Formula, Space group, System, Theory, Remark, Highest phonon wavenumber at q = 0 (without LO–TO splitting) [1/cm]
Al₆As₄InSb₃, #12, external pressure of 8 GPa, MACE-MPA-0 (machine-learned potential), without LO-TO splitting, 288